HSE06 predicts that substitutional F on the Te site in ordered Mg0.25Hg0.75Te [P-43m, No. 215] has a (+/0) level relative to the valence band maximum of 0.77 eV and a (+/0) level's depth below the conduction band minimum of 0.00 eV.